DFT results

cubic yttrium sesquioxide (#206), V_{O}, charge -1, spin 1/2, about C1 symmetry, nucleus: Y with 5 O at 2.25 to 2.37 Å, with the most spin
functional: DD-PBE0 on HSE06 geometries
remark: hardly checked against measurements for such a metal; the orbital term is left out, and may be large; the isotropic part lacks core polarization
⁸⁹Y Fermi contact coupling a_iso: -27.0 MHz
Y-89 axial HFCC b (A∥ = a_iso + 2b): -3.88 MHz

wz-Al₀.₆₇Sc₀.₃₃N:Zn,Si with 8.33% Zn and 8.33% Si as percentages of all cation sites, stress-free, one quasi-random Al24Sc16Si4Zn4N48 cell
functional: DFT-r2SCAN
remark: the same calculation in r2SCAN+rVV10 missed its lab check
electronic dielectric constant in the basal plane: 5.12
high-frequency dielectric constant parallel to the c axis: 5.37